First-principles data

1. Ag2CdSiSe3Te (Cm), +3% biaxial strain in the (100) plane: DD-PBE0 computed Eg^dir 1.115 eV